Calculated properties

Ti2Nb3Ge3 (P3) | r2SCAN (remark: the magnetic order is undecided) | maximum local magnetic moment 0.36 Bohr magnetons | saturation magnetization 0.00 T | spin polarization ratio at the Fermi energy (absolute value) 0.0 % | E(lowest non-FM order) − E(FM) -2 meV per magnetic atom